DFT results

With r2SCAN+rVV10, we obtain for rhombohedral Na1 O3 Ta1 in #161 a bulk modulus K of 148 GPa. With r2SCAN+rVV10, we obtain for triclinic Cs1 F8 O1 P1 in #2 a bulk modulus K of 16 GPa. Calculations on tetragonal N1 Nb1 Ti1 in #123 with DFT (PBEsol) yield a bulk modulus K of 215 GPa. With DFT (r2SCAN), we obtain for cubic O12 Sr4 Ta1 Ti3 in #229 a bulk modulus K of 188 GPa. Calculations on rhombohedral Cd1 In2 O6 Ti1 in #146 with DFT (r2SCAN) yield a bulk modulus K of 173 GPa. With DFT (r2SCAN), we obtain for trigonal Au7 Ga3 In1 O14 Rh3 in #147 a bulk modulus K of 174 GPa. With r2SCAN+U, we obtain for monoclinic Cu1 Mg5 O6 in #12 a bulk modulus K of 165 GPa. With r2SCAN+U, we obtain for monoclinic Hf1 Li2 Ni1 O4 in #13 a bulk modulus K of 128 GPa.